Computed values

| crystal | case | theory | remark | energy change from the stoichiometric interface (relative to O2 and F2 at 0 K, uncorrected) [eV per O replaced] |
|---|---|---|---|---|
| ferroelectric Pca2_1 HfO₂(001) film sandwiched between Ti-terminated TiN(111) electrodes under short-circuit conditions | 8 cation planes thick, rock-salt TiN strained to fit the film, abrupt single-domain model, polarization counted from cubic fluorite, with 1/2 O removed and 1/2 F added for each outermost cation at its top interface, polarized away from the top interface | spin-polarized r²SCAN+rVV10 on geometries relaxed without spin | not checked against measurements; includes any change in the interface's reconstruction | 0.92 |